First-principles data

Calculations on HgPbSe2 (P-6m2) with PBEsol0 yield a theoretical energy band gap of 0.72 eV. With PBEsol, we obtain for ZrCaNa2O4 (C2/m) a theoretical energy band gap of 3.61 eV. With GW (G₀W₀@PBE), we obtain for 2H delafossite copper indium oxide a theoretical energy band gap of 1.51 eV. With GW (G₀W₀@PBE), we obtain for SiGe (R-3m) (uniaxial strain ε = +2% along [11-20]) a theoretical energy band gap of 0.83 eV. In the lab, Si0.5Ge0.5 (alloy, amorphous) shows an optical gap of 1.43 eV (film, hydrogenated a-Si,Ge:H, about 50 at.% Ge, magnetron sputtered, Tauc plot). With PBE, we obtain for Sn2GeSiO8 (Pmmm) (-0.8% uniaxial strain along [100]) a theoretical energy band gap of 1.00 eV. With r2SCAN, we obtain for ZnCu2GeTe4 (I-42m) (uniaxial strain ε = +1.5% along [001]) a theoretical energy band gap of 0.00 eV. Calculations on CuAl2 (I4/mmm) (uniaxial strain ε = +1% along [100]) with PBEsol yield a theoretical energy band gap of 0.00 eV. When unstrained CuAl2 (CuAl2 type, I4/mcm) is measured, the band gap is 0 eV (a metal, no gap). With HSE06@PBE, we obtain for Si3Ge2Sn (Imm2) (biaxial ε∥ = -1%, (001) plane) a theoretical energy band gap of 0.81 eV.